DFT results

## Sr₂Ca₂AsBiO (I4mm), +3% (110) biaxial strain, out-of-plane dimension fixed
DFT-PBEsol results
50th-percentile optical transition energy: 3.280 eV
strain-induced change in total energy: 15.64 meV atom⁻¹
⟨σ∥⟩ (tension positive): 3.069 GPa

## Cd3HgS4 (R3m)
TM results
50th-percentile optical transition energy: 5.051 eV

## BeHg3SeTe3 (Amm2), at 2 GPa
TASK results
50th-percentile optical transition energy: 3.900 eV

## InSc₃O₆ (R3), keeping the Sc₃VO₆ lattice
DFT-PBEsol results
50th-percentile optical transition energy: 8.178 eV